a device simulation on DFT inputs predicts that ZnSn2O5 (space group Cmcm) (wavelength: 355, thickness: 2000, diameter: 80, bias: 5, gap: HSE06, bands: semilocal, electron mobility: 20, permittivity: 40, shift: -0.38) (remark: with an input set by hand) has a mobility of electrons in the photodiode of 20.0 cm²/(V s).

AMSET (on r²SCAN's bands) gives Ge8Se7S (space group P-1) a mobility of electrons in the photodiode of 250.8 cm²/(V s) and a mobility of holes in the photodiode of 30.0 cm²/(V s).

AMSET (on HSE06's bands) predicts that In5As3P2 (space group R3m) (wavelength: 850, thickness: 1500, diameter: 30, bias: 3, gap: HSE06, bands: hse06) has a mobility of electrons in the photodiode of 5769.3 cm²/(V s) and a mobility of holes in the photodiode of 260.0 cm²/(V s).

AMSET (on r²SCAN's bands) gives cuspidine-type Nd4Ga2O9 a mobility of electrons in the photodiode of 37.7 cm²/(V s) and a mobility of holes in the photodiode of 1.4 cm²/(V s).

AMSET (on r²SCAN's bands) gives PbSn2O5 (space group Pbam) (wavelength: 355, thickness: 2000, diameter: 80, bias: 5, gap: HSE06, bands: semilocal) a mobility of electrons in the photodiode of 22.2 cm²/(V s) and a mobility of holes in the photodiode of 7.9 cm²/(V s).

AMSET (on r²SCAN's bands) predicts that BiSbSeS3 (space group C2/m) (wavelength: 530, thickness: 500, diameter: 5, bias: 0, gap: HSE06, bands: semilocal) has a mobility of electrons in the photodiode of 18.7 cm²/(V s) and a mobility of holes in the photodiode of 53.1 cm²/(V s).

AMSET (on r²SCAN's bands) gives HgZnBr4 (space group R-3m) (wavelength: 355, thickness: 2000, diameter: 50, bias: 3, gap: HSE06, bands: semilocal) a mobility of electrons in the photodiode of 8.6 cm²/(V s) and a mobility of holes in the photodiode of 4.5 cm²/(V s).

AMSET (on r²SCAN's bands) predicts that SnGeSeS (space group P21/m) (wavelength: 670, thickness: 2500, diameter: 30, bias: 5, gap: HSE06, bands: semilocal) has a mobility of electrons in the photodiode of 145.5 cm²/(V s) and a mobility of holes in the photodiode of 95.1 cm²/(V s).

AMSET (on HSE06's bands) gives RuAs4 (space group C2/c) (wavelength: 980, thickness: 1000, diameter: 20, bias: 1, gap: HSE06, bands: hse06, shift: -0.28) (remark: with an input set by hand) a mobility of electrons in the photodiode of 473.5 cm²/(V s) and a mobility of holes in the photodiode of 593.5 cm²/(V s).

AMSET (on r²SCAN's bands) predicts that chalcopyrite magnesium germanium arsenide (wavelength: 670, thickness: 2500, diameter: 30, bias: 5, gap: HSE06, bands: semilocal, shift: 0.11) (remark: with an input set by hand) has a mobility of electrons in the photodiode of 2227.1 cm²/(V s) and a mobility of holes in the photodiode of 388.7 cm²/(V s).

AMSET (on r²SCAN's bands) gives CaSnN2 (space group Pca21) a mobility of electrons in the photodiode of 175.1 cm²/(V s) and a mobility of holes in the photodiode of 26.4 cm²/(V s).

AMSET (on r²SCAN's bands) predicts that ZnIrSbS2 (space group Pca21) (wavelength: 430, thickness: 500, diameter: 20, bias: 1.2, gap: HSE06, bands: semilocal) has a mobility of electrons in the photodiode of 86.8 cm²/(V s) and a mobility of holes in the photodiode of 35.9 cm²/(V s).